Formula & Symmetry & Case & Theory & Remark & Result \\
\hline
ordered In$_{1.5}$Al$_{0.5}$O$_3$ & No. 146 & - & MACE-MPA-0 (machine-learned potential) & without LO-TO splitting & top zone-centre optical mode 607 1/cm \\
Hf$_3$Nb$_2$Se$_{10}$ & No. 139 & - & DFT (LDA) & - & mean density of states in a window of roughly ±0.4 eV centred on E$_F$ 0.805 states/eV per atom \\
ordered Cd$_{0.5}$Zn$_{0.5}$O & No. 115 & (100) biaxial strain, ε = -0.5% & PET-MAD-S 1.6 (machine-learned potential) & - & volume per atom 13.8 Å^3/atom \\
Hf$_3$VSSe$_7$ & - & free-standing 2D crystal & DFT-PBEsol & - & magnetic moment 0.10 Bohr magnetons per atom \\